First-principles data

CaRu2GeC in Cmcm was studied in r²SCAN, where its E_form equals -0.35 eV atom⁻¹.

MnPd8Pt2 in C2/m was studied in r²SCAN, where its size of the spin moment per manganese atom with spin-orbit interaction included equals 4.18 μ_B, its size of the spin moment per palladium atom with spin-orbit interaction included equals 0.22 μ_B, its size of the spin moment per platinum atom with spin-orbit interaction included equals 0.20 μ_B and its net spin magnetic moment including spin–orbit interaction equals 6.34 μB per formula unit.

Within r²SCAN, Sc3TaRh12 in #123 is found to have a hyperbolic bandwidth of 0.00 eV and an average interband ε₂ between 800 and 2500 nm of 57.

V2CoNi in #123 was studied in r²SCAN (remark: metallic, and in good metals electrons carry most of the heat), where its bulk/shear modulus ratio equals 2.58, its longitudinal wave velocity equals 6.34 km/s, its v_t equals 3.21 km/s, its average sound velocity equals 3.59 km/s, its θ_D equals 472 K and its κ_L,min equals 1.4 W/(m K).

LaYCo2 in #26 was studied in r²SCAN, where its V/N equals 23.1 Å³ per atom.

CrRu2Ir in #62 was studied in r²SCAN, where its density of states at the Fermi energy including spin-orbit interaction equals 0.75 per eV per atom and its E_coh (SOC) equals 5.55 eV atom⁻¹.

NaEuPd2Sn4 in Amm2 was studied in r²SCAN, where its total magnetic moment per atom equals 0.88 μ_B/atom.

MgHf2Pd3 in #164 was studied in r²SCAN, where its hyperbolic bandwidth equals 0.00 eV and its average interband ε₂ between 800 and 2500 nm equals 33.